Calculated properties

formula & case & theory & nearest-neighbor Al-Ir distance (shortest) [Å] & net atomic charge of the Al solute from Bader analysis [e] & change in grain boundary normal expansion with respect to the clean boundary [Å] \\
\hline
Al at the Σ5 (210)[001] symmetric tilt grain boundary in fcc Ir & sitting substitutionally on Ir positions, solute excess counted as 1.21 solute atoms per nm² & r²SCAN & 2.39 & 2.26 & -0.03 \\